Simulation summary

At the r2SCAN level, wurtzite GaAs (P63mc) shows a net magnetic moment of 0.00 μB/atom.

At the r2SCAN level, Ho₅Ni₂Bi (I4/mcm, No. 140) (remark: 4f moments left out) shows a net magnetic moment of 0.00 μB/atom.

According to r2SCAN, LiZnP (F-43m) has a net magnetic moment of 0.00 μB/atom.

According to r2SCAN, CuAlGeTe4 (I-4) has a net magnetic moment of 0.00 μB/atom.

At the r2SCAN level, Li2SnS3 (C2/c) shows a net magnetic moment of 0.00 μB/atom.

According to r2SCAN, Hf₃MnN (Cmcm, No. 63) has a net magnetic moment of 0.00 μB/atom.

At the r2SCAN level, Zr₃WN₆ (Cmc2₁, No. 36) shows a net magnetic moment of 0.00 μB/atom.

According to HSE06+D3, P₄O₇Se (P1̄, No. 2) has a net magnetic moment of 0.00 μB/atom.

At the HSE06 level, Ga₈Sb₇P (F4̄3m, No. 216) shows a net magnetic moment of 0.00 μB/atom.

According to r2SCAN, Tb4ZnSi3 (Pmm2) (remark: 4f moments left out; the magnetic order is undecided) has a net magnetic moment of 0.13 μB/atom.

At the r2SCAN level, CaLaC (R3m, No. 160) shows a net magnetic moment of 0.00 μB/atom.

According to r2SCAN+rVV10, ZnVP₂S₆ (C2, No. 5) has a net magnetic moment of 0.00 μB/atom.

According to r2SCAN, SrSi6N8 (Imm2) has a net magnetic moment of 0.00 μB/atom.

According to r2SCAN, LuGa (Cmcm) (remark: the magnetic order is undecided) has a net magnetic moment of 0.10 μB/atom.

At the r2SCAN+rVV10 level, CaZnF4 (I41/a) shows a net magnetic moment of 0.00 μB/atom.

According to r2SCAN, CaMoO₄ (calcium molybdenum oxide) (F4̄3m, No. 216) has a net magnetic moment of 0.00 μB/atom.

According to r2SCAN+rVV10, Mg₂Cd₂Te₃Se (Cmm2, No. 35) has a net magnetic moment of 0.00 μB/atom.

According to r2SCAN, Mn₂CuB₂ (P4/mbm, No. 127) has a net magnetic moment of 1.12 μB/atom.

At the r2SCAN level, schiavinatoite (NbBO₄) shows a net magnetic moment of 0.00 μB/atom.

At the r2SCAN level, NaGd4S5 (Immm) shows a net magnetic moment of 0.00 μB/atom.

At the r2SCAN level, LiAlO2 (P41212) shows a net magnetic moment of 0.00 μB/atom.

According to r2SCAN+rVV10, BaSrSiS₄ (P2₁/m, No. 11) has a net magnetic moment of 0.00 μB/atom.

According to r2SCAN, CuScSeS (C2/m) has a net magnetic moment of 0.00 μB/atom.

According to r2SCAN+rVV10, Cd4TeSe3 (Pmm2) has a net magnetic moment of 0.00 μB/atom.

According to r2SCAN, CrB-type ThPt has a net magnetic moment of 0.00 μB/atom.

At the r2SCAN+rVV10 level, Bi₄InTe₇ (P3̄m1, No. 164) shows a net magnetic moment of 0.00 μB/atom.

According to HSEsol, CaNbO₄ (P2₁/c, No. 14) has a net magnetic moment of 0.00 μB/atom.

According to HSE06, Ba₄OF₆ (P4₂/nmc, No. 137) has a net magnetic moment of 0.00 μB/atom.

According to r2SCAN, ZrMoO5 (C2/c) has a net magnetic moment of 0.00 μB/atom.

At the r2SCAN+rVV10 level, Sc2SiSe (I41/amd) shows a net magnetic moment of 0.00 μB/atom.

According to r2SCAN, Ni₃Cu₂Ga (Cmmm, No. 65) has a net magnetic moment of 0.00 μB/atom.

At the r2SCAN level, rock salt lanthanum monophosphide (Fm3̄m, No. 225) shows a net magnetic moment of 0.00 μB/atom.